{"formula": "yttrium gold copper antimonide Y2AuCuSb4", "sg": "P-4m2", "case": "+2% (001) biaxial strain", "xc": "DFT (PBEsol)", "strain perpendicular to the (001) plane [%]": -2.477}
{"formula": "FePS3", "sg": "C2/m", "case": "-1.2% biaxial strain in the (001) plane", "xc": "r2SCAN meta-GGA", "remark": "not the ground state", "theoretical min. direct gap [eV]": 1.065}
{"formula": "yttrium scandium aluminum nitride Y2Sc3AlN6", "sg": "Cm", "xc": "SCAN", "remark": "doubtful: it includes the strain energy of another functional's geometry", "formation enthalpy [eV per atom]": -1.90}
{"formula": "GeHfO4", "sg": "Cmmm", "case": "-2.4% uniaxial strain along [001], other dimensions held", "xc": "SevenNet-l3i5 (machine-learned potential)", "strain-induced change in total energy [meV per atom]": 8.934, "σ (uniaxial, tension positive) [GPa]": -10.80}